Computed values

With r²SCAN+rVV10, we obtain for Cs$_2$Li$_6$SeS$_3$ (space group Cm) a density of 3.01 g/cm³, an energy above competing phases of 49 meV/atom and a cohesive energy of 3.35 eV/atom.
Calculations on rock-salt LaP (space group Fm-3m) with GGA-PBEsol yield a density of 5.28 g/cm³ and a states at Fermi level of 0.08 per eV per atom. As measured, it has a density of 5.157 g/cm³ (X-ray).
With r²SCAN, we obtain for Re$_3$Ir$_4$Cu (space group P$\bar{6}$m2) a density of 20.50 g/cm³, an energy above competing phases of 99 meV/atom, a cohesive energy of 7.03 eV/atom and a states at Fermi level of 0.65 per eV per atom.
With vdW-DF-cx, we obtain for tin(II) sulfide (SnS) (space group Pnma) a density of 5.33 g/cm³ and an energy above competing phases of 5 meV/atom. Experiment gives SnS (Pnma) a density of 5.08 g/cm³ (288 to 298 K).
Calculations on SrCu$_2$Ge$_2$ (space group I4/mmm) with r²SCAN yield a density of 6.49 g/cm³, an energy above competing phases of -15 meV/atom, a cohesive energy of 3.87 eV/atom and a states at Fermi level of 0.31 per eV per atom.
Calculations on VCrH$_2$ (space group P2/m) with r²SCAN yield a density of 5.13 g/cm³, a cohesive energy of 3.26 eV/atom and a states at Fermi level of 0.543 per eV per atom.
With r²SCAN, we obtain for KTeOF3 (space group P42/n) a density of 3.97 g/cm³, an energy above competing phases of -29 meV/atom and a cohesive energy of 3.73 eV/atom.
Calculations on Zr2RuIrSb2 (space group P-4m2) with r²SCAN yield a density of 9.44 g/cm³, an energy above competing phases of 35 meV/atom, a cohesive energy of 5.86 eV/atom and a states at Fermi level of 0.94 per eV per atom.
Calculations on Mn$_3$SeS$_2$ (space group P6$_3$/mmc) with r²SCAN+rVV10 yield a density of 4.79 g/cm³, an energy above competing phases of 15 meV/atom and a cohesive energy of 4.24 eV/atom.
Calculations on K$_2$NaBAs$_2$ (space group Immm) with r²SCAN+rVV10 yield a density of 2.48 g/cm³, an energy above competing phases of 66 meV/atom and a cohesive energy of 3.00 eV/atom.
Calculations on MgAl$_2$Te$_3$Se (space group R3m) with r²SCAN+rVV10 yield a density of 4.37 g/cm³ and a cohesive energy of 3.58 eV/atom.
With r²SCAN+rVV10, we obtain for K4TiWP4 (space group I222) a density of 3.00 g/cm³, an energy above competing phases of 74 meV/atom and a cohesive energy of 3.75 eV/atom.